Relaxed structures from a DFT study of Ge at the (11-22)[1-100] symmetric tilt grain boundary in hcp Ru

They can include metastable forms and reference structures, such as a clean host or a free molecule. Learned potentials proposed many of the starting structures, and made any amorphous part.

A slab (GeRu175, net moment 1 μB), relaxed in r2SCAN with the first 24 atoms held:
176
Lattice="9.3673 5.0477 0 0 10.0955 0 0 0 36.82" pbc="T T F"
Ru 3.11 3.058 16.586
Ru 3.917 5.582 16.586
Ru 8.601 5.582 16.586
Ru 3.11 8.106 16.586
Ru 7.793 8.106 16.586
Ru 3.917 10.629 16.586
Ru 8.601 10.63 16.586
Ru 7.793 13.153 16.586
Ru 0.765 2.327 17.836
Ru 1.579 4.851 17.836
Ru 6.262 4.851 17.836
Ru 0.765 7.375 17.836
Ru 5.448 7.375 17.836
Ru 1.579 9.899 17.836
Ru 6.262 9.899 17.836
Ru 5.448 12.423 17.836
Ru 3.112 3.066 19.086
Ru 3.915 5.59 19.086
Ru 8.599 5.59 19.086
Ru 3.112 8.114 19.086
Ru 7.795 8.114 19.086
Ru 3.915 10.637 19.086
Ru 8.599 10.637 19.086
Ru 7.795 13.161 19.086
Ge 0.768 4.458 6.432
Ru 1.525 1.978 6.483
Ru 5.498 4.524 6.496
Ru 1.577 7.013 6.489
Ru 6.219 7.038 6.49
Ru 0.799 9.554 6.509
Ru 5.46 9.558 6.488
Ru 6.219 12.083 6.484
Ru 3.181 3.816 7.461
Ru 8.553 6.3 7.466
Ru 3.911 6.356 7.501
Ru 3.143 8.848 7.463
Ru 7.809 8.831 7.495
Ru 3.868 11.382 7.46
Ru 8.581 11.371 7.481
Ru 7.827 13.893 7.476
Ru 5.431 3.052 8.632
Ru 6.266 5.58 8.647
Ru 0.776 8.092 8.638
Ru 5.461 8.114 8.642
Ru 1.572 10.623 8.647
Ru 6.258 10.639 8.632
Ru 0.755 3.039 8.667
Ru 1.581 5.608 8.679
Ru 3.124 2.365 9.749
Ru 3.899 4.883 9.761
Ru 8.582 4.872 9.761
Ru 3.134 7.412 9.777
Ru 7.815 7.409 9.758
Ru 3.892 9.93 9.761
Ru 8.588 9.928 9.762
Ru 7.807 12.449 9.758
Ru 0.781 1.611 10.922
Ru 1.563 4.136 10.927
Ru 6.247 4.128 10.926
Ru 0.776 6.661 10.944
Ru 5.463 6.653 10.934
Ru 1.563 9.181 10.934
Ru 6.249 9.178 10.932
Ru 5.466 11.7 10.928
Ru 3.905 3.426 12.049
Ru 7.806 10.998 12.046
Ru 8.589 13.517 12.05
Ru 7.804 5.949 12.055
Ru 3.123 5.954 12.054
Ru 3.908 8.479 12.055
Ru 8.588 8.476 12.055
Ru 3.12 11.001 12.052
Ru 1.562 2.685 13.213
Ru 0.784 5.205 13.208
Ru 5.467 5.207 13.208
Ru 1.561 7.734 13.214
Ru 6.243 7.731 13.212
Ru 0.781 10.26 13.21
Ru 5.466 10.256 13.21
Ru 6.246 12.779 13.211
Ru 3.12 4.49 14.331
Ru 7.805 4.491 14.329
Ru 3.909 7.013 14.333
Ru 8.592 7.013 14.331
Ru 3.12 9.54 14.332
Ru 7.801 9.537 14.331
Ru 3.911 12.061 14.332
Ru 8.592 12.06 14.332
Ru 1.579 1.246 15.512
Ru 0.764 3.767 15.512
Ru 5.448 3.767 15.512
Ru 1.58 6.294 15.514
Ru 6.263 6.292 15.513
Ru 0.764 8.815 15.514
Ru 5.448 8.815 15.513
Ru 6.263 11.34 15.513
Ru 1.581 1.254 20.162
Ru 0.763 3.777 20.164
Ru 5.446 3.777 20.164
Ru 1.581 6.301 20.163
Ru 6.264 6.302 20.162
Ru 0.763 8.825 20.164
Ru 5.446 8.825 20.163
Ru 6.264 11.349 20.163
Ru 3.121 4.498 21.344
Ru 7.804 4.498 21.344
Ru 3.908 7.021 21.343
Ru 8.592 7.021 21.343
Ru 3.121 9.545 21.344
Ru 7.805 9.545 21.344
Ru 3.908 12.069 21.343
Ru 8.592 12.069 21.343
Ru 1.563 2.693 22.461
Ru 0.782 5.217 22.462
Ru 5.466 5.217 22.462
Ru 1.563 7.74 22.461
Ru 6.247 7.74 22.461
Ru 0.782 10.265 22.462
Ru 5.466 10.265 22.462
Ru 6.247 12.788 22.461
Ru 3.906 3.427 23.619
Ru 3.122 5.951 23.62
Ru 7.806 5.951 23.62
Ru 3.906 8.475 23.619
Ru 8.59 8.475 23.619
Ru 3.122 10.999 23.62
Ru 7.806 10.999 23.62
Ru 8.59 13.523 23.618
Ru 0.784 1.631 24.754
Ru 1.56 4.155 24.753
Ru 6.243 4.155 24.753
Ru 0.784 6.679 24.754
Ru 5.467 6.679 24.754
Ru 1.56 9.203 24.753
Ru 6.243 9.202 24.753
Ru 5.467 11.727 24.754
Ru 3.12 2.345 25.89
Ru 3.908 4.868 25.89
Ru 8.592 4.868 25.89
Ru 3.12 7.392 25.89
Ru 7.804 7.392 25.89
Ru 3.908 9.916 25.89
Ru 8.592 9.916 25.89
Ru 7.804 12.44 25.89
Ru 0.791 3.091 27.05
Ru 5.474 3.091 27.05
Ru 1.554 5.615 27.052
Ru 6.238 5.615 27.052
Ru 0.791 8.139 27.05
Ru 5.474 8.139 27.05
Ru 1.554 10.663 27.052
Ru 6.238 10.663 27.052
Ru 3.105 3.794 28.171
Ru 3.923 6.319 28.172
Ru 8.606 6.319 28.172
Ru 3.105 8.842 28.171
Ru 7.789 8.842 28.171
Ru 3.923 11.366 28.172
Ru 8.606 11.366 28.172
Ru 7.789 13.889 28.171
Ru 1.546 2.014 29.343
Ru 0.8 4.538 29.342
Ru 5.484 4.538 29.341
Ru 1.546 7.061 29.343
Ru 6.229 7.061 29.343
Ru 0.8 9.586 29.342
Ru 5.484 9.586 29.341
Ru 6.229 12.109 29.343
Ru 3.881 2.729 30.319
Ru 3.147 5.249 30.32
Ru 7.831 5.249 30.32
Ru 3.881 7.777 30.319
Ru 8.565 7.776 30.319
Ru 3.147 10.296 30.32
Ru 7.831 10.296 30.32
Ru 8.565 12.824 30.319
